Computed values

crystal; symmetry; case; functional; remark; computed energy gap [eV]; measured
orthorhombic germanium monosulfide; Pnma; -; PBE0@PBE; doubtful: the k-mesh, or the interpolation on it, may be too coarse; 2.40; band gap 1.77 eV (298 K)
Mg5Rh4Ga2; P-1; (001) surface, 14.9 Å film; hybrid DFT (HSE06); -; 0.00; -
hexagonal Al5Si; P-62m; (10-10) slab, 16.9-Å-thick slab; HSE12s; -; 0.00; -
trigonal Rh2Pd; P-3m1; (0001) slab, 13.2-Å-thick slab; HISS+SOC; -; 0.00; -
orthorhombic V4NiGa; Cmmm; (100) slab, 7.8-Å-thick slab; HISS+SOC; -; 0.00; -
rhombohedral CdSnO3 (cadmium metastannate); R-3c; -; hybrid DFT (HSE06); doubtful: two programs disagree under PBEsol; 2.51; CdSnO3 (perovskite): band gap 3.0 eV
tetragonal MgLa2P2; P4/mbm; (100) slab, 11.5-Å-thick slab; hybrid DFT (HSE06); -; 0.00; -
Nb2C; Pnma; (010) surface, 4.6 Å film; hybrid DFT (HSE06); -; 0.00; bulk NbC0.5 (alloy, orthorhombic): band gap 0 eV (a metal, no gap)